First-principles data

WMoO6 [Pm, monoclinic], nanosheet, 1L nanosheet | DFT-LDA (remark: doubtful) | electron affinity 7.83 eV
MgIn2HfO6 [R3, rhombohedral], Ga_In defect (site 1 of 2), substitution level 1/8 | GGA-PBEsol | calculated widest gap near the Fermi level 2.658 eV | calculated gap between filled and empty levels 2.658 eV
Ta2MoIr3 [Pmc21, orthorhombic] | MACE-MPA-0 (machine-learned potential) | formation energy -0.49 eV per atom
Al3P2As [Pm, monoclinic], Li_i^0 defect, pure-element reservoirs, 48-atom supercell | MACE-MPA-0 (machine-learned potential) | formation energy -0.17 eV